orthorhombic Ce2 Ru2 Sn1 (Cmmm, #65)
functional: r2SCAN
imaginary part of the interband dielectric function at 0.5 eV: 56
imaginary part of the interband dielectric function at 0.75 eV: 34
imaginary part of the interband dielectric function at 1 eV: 34
imaginary part of the interband dielectric function at 1.25 eV: 34
imaginary part of the interband dielectric function at 1.5 eV: 37
imaginary part of the interband dielectric function at 2 eV: 32

monoclinic Au4 Bi3 Ga2 (C2/m, #12)
functional: r2SCAN
N(E$_F$): 0.41 per eV per atom

SrMgAl (C2/m)
functional: r2SCAN
strontium 4d density of states at the Fermi energy per eV per strontium atom: 0.69
aluminum 3p density of states at the Fermi energy per eV per aluminum atom: 0.81

Ca2RhPt3Si4 (P-4m2)
functional: r2SCAN
width of the hyperbolic region: 0.21 eV
mean imaginary dielectric constant ε₂ due to interband transitions at wavelengths of 800 to 2500 nm: 43

monoclinic As1 Ba6 P2 S1 (P2$_1$/c, #14)
functional: HSE06
calculated band-gap energy: 0.00 eV

monoclinic Au1 Ba4 Cl2 Rh1 (P2/m, #10)
functional: r2SCAN+rVV10
(ρλ)_max (worst transport axis): 133 ×10⁻¹⁶ Ω m²
current spin polarisation P: -9 %

triclinic Cl8 Ru1 S3 (P-1, #2)
functional: r2SCAN+rVV10
formation energy relative to the convex hull: 0.0 meV per atom
cohesive energy (E$_{coh}$): 2.71 eV atom⁻¹
crystallographic density D$_x$: 2.73 g cm⁻³

C16H19FO (P21)
functional: r2SCAN+rVV10 shifted to the HSE06 gap
refractive index at 589 nm at 39° to the c axis: 1.62
index of refraction along b at a wavelength of 589 nm: 1.75
n(589 nm) at 18° from the a axis: 1.76

tetragonal Co4 Ge12 In1 La7 (P4/m, #83)
functional: r2SCAN
avg. Bader vol. (La): 21.8 Å³
avg. Bader vol. (Co): 14.5 Å³
avg. Bader vol. (In): 29.2 Å³
avg. Bader vol. (Ge): 22.0 Å³

tetragonal Ba1 Ga1 Mg2 Ni1 (P4/mmm, #123)
functional: r2SCAN
shear modulus μ: 33.3 GPa
Young's modulus: 80.9 GPa
Poisson ratio (ν): 0.22
crystallographic density D$_x$: 4.43 g cm⁻³
B: 47.1 GPa
A^U: 1.2

tetragonal Ga7 Pd1 Y2 (P4mm, #99)
functional: r2SCAN
ω$_p$: 3.24 eV
Fermi velocity v$_F$ (rms): 5.72 ×10⁵ m/s
figure of merit ρ$_{0λ}$: 29.7 ×10⁻¹⁶ Ω m²
minimum plasma energy ħω_p: 1.97 eV
maximum plasma frequency: 3.72 eV
ρλ along the most favorable axis: 23.5 ×10⁻¹⁶ Ω m²

orthorhombic Cu2 Si1 (Cmmm, #65)
functional: r2SCAN
N(E$_F$): 0.26 per eV per atom

C15H14O2 (P-1)
functional: r2SCAN+rVV10
elastic stiffness constant C$_{11}$: 22.1 GPa
elastic stiffness constant C$_{12}$: 5.9 GPa
elastic stiffness constant C$_{13}$: 7.2 GPa
elastic stiffness constant C$_{22}$: 19.1 GPa
elastic stiffness constant C$_{23}$: 5.4 GPa
elastic stiffness constant C$_{33}$: 29.3 GPa

hexagonal Ru1 Si2 Zr6 (P-62m, #189)
functional: r2SCAN
zirconium 4d density of states at the Fermi energy per eV per zirconium atom: 1.23
ruthenium 4d density of states at the Fermi energy per eV per ruthenium atom: 0.77
silicon 3p density of states at the Fermi energy per eV per silicon atom: 0.35

orthorhombic Cu1 Rh3 V2 (Cmmm, #65)
functional: r2SCAN
nearest-neighbour V–Rh distance: 2.60 Å
nearest-neighbour Rh–Cu distance: 2.61 Å

orthorhombic Ag2 Al3 Hf1 Ir1 Zr2 (Amm2, #38), 193Ir Mössbauer parameters
functional: r2SCAN
Ir Mössbauer shift δ (w.r.t. Ir metal): 1.40 mm/s